Computed values

When the (010) surface plane of YIn2GaN4 (Cm) (5.4 Å thick) is calculated with r2SCAN, the E_vac − E_CBM is 3.76 eV.